Computed values

Within HSE06, CaCu2O3 [Pmmn] (+1% biaxial strain in the (001) plane) is found to have an electronic density of states near the Fermi level (within about 0.4 eV) of 0.203 states/eV per atom, a strain energy Es of 1.571 meV atom⁻¹ and a mean in-plane stress (negative in compression) of 1.971 GPa.

Within PBEsol, YbCo₂O₄ [P2/m, monoclinic] (remark: 4f moments left out) is found to have an electronic density of states near the Fermi level (within about 0.4 eV) of 0.810 states/eV per atom and a maximum local spin moment of 1.844 μB.

Sc₃IrZn₂ [I4/mmm, tetragonal] ((001) plane strained biaxially by -1%) was studied in r2SCAN, where its electronic density of states near the Fermi level (within about 0.4 eV) equals 0.528 states/eV per atom, its strain energy Es equals 1.938 meV atom⁻¹ and its mean in-plane stress (negative in compression) equals -1.630 GPa.

Ti₂NbCu₆Al₃ [P4/mmm, tetragonal] ((001) plane strained biaxially by -0.5%) was studied in HSE06, where its electronic density of states near the Fermi level (within about 0.4 eV) equals 0.385 states/eV per atom, its spin polarisation near the Fermi level equals 3.12 %, its maximum local spin moment equals 0.864 μB, its strain energy Es equals 0.110 meV atom⁻¹ and its mean in-plane stress (negative in compression) equals -0.480 GPa.

Within BEEF-vdW, Nb8Mo6FeNi [Fmmm] (at 12 GPa) is found to have an electronic density of states near the Fermi level (within about 0.4 eV) of 0.768 states/eV per atom.

Within PBEsol+D3(BJ), C₁₈H₁₀F₂N₂O₄ [P1̄, triclinic] (1 GPa) is found to have an electronic density of states near the Fermi level (within about 0.4 eV) of 0.083 states/eV per atom.

Within r2SCAN+D3(BJ), HfNbSnS6 [P-31c] is found to have an electronic density of states near the Fermi level (within about 0.4 eV) of 0.235 states/eV per atom.

ZnTi₂O₄ [Fd3̄m, cubic] ((111) plane strained biaxially by -2%) was studied in SOGGA, where its electronic density of states near the Fermi level (within about 0.4 eV) equals 0.551 states/eV per atom.

VFe5S8 [Pm] (at 5 GPa) was studied in r2SCAN, where its electronic density of states near the Fermi level (within about 0.4 eV) equals 0.595 states/eV per atom.

Within r2SCAN, Mn₇Pd₉ [I4/mmm, tetragonal] ((110) plane strained biaxially by +2.4%) (remark: not the ground state) is found to have an electronic density of states near the Fermi level (within about 0.4 eV) of 0.323 states/eV per atom, a spin polarisation near the Fermi level of -19.77 % and a maximum local spin moment of 4.159 μB.

Within PBEsol, TiNbMoCu [Pmmm, orthorhombic] (+1.5% (001) biaxial strain, out-of-plane dimension fixed) is found to have an electronic density of states near the Fermi level (within about 0.4 eV) of 0.885 states/eV per atom, a strain energy Es of 7.531 meV atom⁻¹ and a mean in-plane stress (negative in compression) of 5.420 GPa.

SnGe12Pb3 [Pm] was studied in LDA, where its electronic density of states near the Fermi level (within about 0.4 eV) equals 0.080 states/eV per atom.

Ni₁₂AlSi₃ [P4/mmm, tetragonal] (uniaxial strain ∥ [001]: +4.5%) was studied in HSE06, where its electronic density of states near the Fermi level (within about 0.4 eV) equals 0.490 states/eV per atom, its strain energy Es equals 10.69 meV atom⁻¹ and its uniaxial normal stress (compression negative) equals 8.212 GPa.

Within WC, tetragonal rutile vanadium dioxide is found to have an electronic density of states near the Fermi level (within about 0.4 eV) of 0.529 states/eV per atom, a spin polarisation near the Fermi level of 84.52 % and a maximum local spin moment of 1.005 μB.

RuBiO3 [Pm-3m] was studied in N12, where its electronic density of states near the Fermi level (within about 0.4 eV) equals 0.830 states/eV per atom.

Within LDA, SrMn₇O₁₂ [Im3̄, cubic] is found to have an electronic density of states near the Fermi level (within about 0.4 eV) of 0.381 states/eV per atom, a spin polarisation near the Fermi level of -4.26 % and a maximum local spin moment of 3.773 μB.